Computed values

Calculations on RuReBr6 (P-31m) with r²SCAN+rVV10 yield a density of 5.84 g/cm³, an energy above competing phases of 53 meV/atom and a cohesive energy of 3.32 eV/atom.
Calculations on Li5Ni3O8 (P2/c) with r2SCAN meta-GGA yield a net moment of 0.00 μB per atom.
With r²SCAN+U, we obtain for monoclinic Cr2VO5 (C2/c, #15) a density of 5.04 g/cm³ and an energy above competing phases of 37 meV/atom.
With r2SCAN meta-GGA, we obtain for orthorhombic CrU2N3 (Immm, #71) (without spin polarization) a density of 12.80 g/cm³, a cohesive energy of 6.02 eV/atom and a states at Fermi level of 1.522 per eV per atom.